Computed values

According to r²SCAN+rVV10, C_N at the 180° (101̄0) domain wall in wurtzite AlN (zigzag IDB*, defect charge -1 e, 1 defect/185 Å² of domain wall) has a shortest bond distance around C at the energetically preferred domain-wall site of 1.87 Å, a Bader charge of C at its most stable site at the domain wall of -3.10 e, a shortest C bond length in the preferred domain of 1.88 Å and a net Bader charge of C in the lower-energy domain of -3.09 e.